Q: What does r²SCAN give for hexagonal SnRhPa (space group P-62m)?
A: The Fermi speed is 1.87 10⁵ m/s.

Q: What does Boltzmann equation in r²SCAN give for tetragonal BeRuSi (space group I4mm) (temperature: 300, grain: 20)?
A: The mean relative spectral width of the phonon modes at 300 K from Boltzmann transport theory at the r²SCAN level is 0.70 % and the fractional contribution of intermode tunnelling to κ_ph at T = 300 K from the phonon Boltzmann equation in r2SCAN is 0.00 %.

Task: estimate the r²SCAN result for the (10-10) face of hexagonal NbTaN2 (space group P-6).
Answer: surface energy 3.14 J/m²

Q: What does r²SCAN+U give for tetragonal MgCu2O4 (space group I4_1/amd)?
A: The κ_ph,a (300 K, r2SCAN+U BTE) is 34.23 W/(m K), the b-axis lattice thermal conductivity κ_l at T = 300 K from Boltzmann transport theory at the r²SCAN+U level is 34.23 W/(m K), the κ_ph ∥ c (300 K, BTE, r2SCAN with Hubbard U) is 6.01 W/(m K), the lattice thermal conductivity along the most conductive direction at 300 K (BTE, r2SCAN+U) is 34.23 W/(m K), the MFP above which phonons contribute half of κ_L at 300 K from the Boltzmann transport equation with r²SCAN+U is 47.6 nm and the κ_l,avg (300 K, isotopically pure, BTE, r²SCAN+U) is 25.36 W/(m K).

Task: estimate the r²SCAN result for rock-salt MgSe (space group Fm-3m).
Answer: cell volume per atom 20.5 Å³ per atom

Task: estimate the r²SCAN+rVV10 result for orthorhombic Sn2SbTe2 (space group Pmn2_1) (remark: without spin-orbit coupling).
Answer: computed energy gap 0.00 eV

Task: estimate the r²SCAN+rVV10 result for orthorhombic MgSiN2 (space group Pna21).
Answer: magnetic moment per atom 0.00 μ_B/atom

Task: estimate the r²SCAN+rVV10 result for the (010) surface of NbSe5 (space group Cmcm).
Answer: surface energy 0.15 J/m²

Q: What does r²SCAN give for the (10-11) face of rhombohedral In2HgTe4 (space group R3) (remark: may be polar)?
A: The surface energy is 0.32 J/m².

Task: estimate the HSE06 result for orthorhombic ScAgBaTe3 (space group Cmcm).
Answer: computed direct gap E_g^dir 1.40 eV

Q: What does r²SCAN+rVV10 give for NiAs-type MgPo?
A: The cell volume per atom is 28.5 Å³ per atom.

Q: What does r²SCAN+U give for ZnNi2O4 (space group I41/a) (temperature: 300) (remark: without scattering by spins)?
A: The lattice thermal conductivity along the most conductive direction at 300 K (BTE, r2SCAN+U) is 23.30 W/(m K), the κ_l,avg (300 K, isotopically pure, BTE, r²SCAN+U) is 22.20 W/(m K), the κ_ph,a (300 K, r2SCAN+U BTE) is 20.77 W/(m K), the b-axis lattice thermal conductivity κ_l at T = 300 K from Boltzmann transport theory at the r²SCAN+U level is 20.77 W/(m K) and the κ_ph ∥ c (300 K, BTE, r2SCAN with Hubbard U) is 23.30 W/(m K).

Task: estimate the r²SCAN result for the (110) face of cubic CdSc3N (space group Pm-3m).
Answer: E_vac − E_F 2.69 eV

Q: What does HSE06 give for trigonal Be5CdSe6 (space group P31m)?
A: The magnetic moment per atom is 0.00 μ_B/atom.

Task: estimate the r²SCAN result for hexagonal HfN (space group P6_3/mmc).
Answer: reflectance difference between polarizations at 633 nm 16 points, mean imaginary relative permittivity ε″ due to interband transitions in the 800–2500 nm range 65.7, average 700–1350 nm optical absorption per particle volume for a small spherical nanoparticle in water 2.9 μm² per μm³ and average 400–700 nm optical absorption per particle volume for a small spherical nanoparticle in water 42.8 μm² per μm³

Q: What does r²SCAN, of the electrons alone, at long wavelengths give for monoclinic Y3SbTe6 (space group C2/m)?
A: The birefringence is 0.322 and the refractive index n is 3.177.